Computed values

ordered Sc<sub>0.5</sub>In<sub>0.5</sub>N (P4/mmm, No. 123) | DFT (PBEsol) | ΔE<sub>f</sub>: -0.91 eV atom⁻¹
IrNi<sub>2</sub>Cu (Pmmm, No. 47) | MACE-MPA-0 (machine-learned potential) | ΔE<sub>f</sub>: 0.05 eV atom⁻¹
tetragonal SnO, isolated sheet, 1L | revPBE+D3 | conduction band minimum below the vacuum level: 2.00 eV [observed: SnO (P4/nmm): electron affinity = 3.8 eV (printed film about 4 nm thick, UPS)]
Bi<sub>2</sub>Sb<sub>2</sub>SeTe<sub>5</sub> (C2/m, No. 12) | SevenNet-0+D3(BJ) (machine-learned potential) | incompressibility: 39 GPa
PdNiGeSi (Pmc2<sub>1</sub>, No. 26), copper dopant on a nickel site, 1 of 8 replaced | DFT (r2SCAN) (remark: doubtful: it includes the strain energy of another functional's geometry) | energy of substitution: 1.09 eV
MoCoSi (Pnma, No. 62), (1 0 0)-oriented surface, t<sub>film</sub> = 6.0 Å | DFT (PBE) (remark: doubtful: the gap is so narrow that the bands may be crossed or inverted) | calculated band gap: 0.04 eV
TiRu<sub>2</sub> (I4<sub>1</sub>/amd, No. 141), (0 0 1)-oriented surface, t<sub>film</sub> = 17.6 Å | PET-MAD-S 1.6 (machine-learned potential) | specific surface energy: 2.52 J/m2
AlGa<sub>5</sub>As<sub>6</sub> (Cm, No. 8) | PBE0 | calculated largest E<sub>g</sub> near the Fermi energy: 2.034 eV | calculated energy separation between the highest filled and lowest empty states: 2.034 eV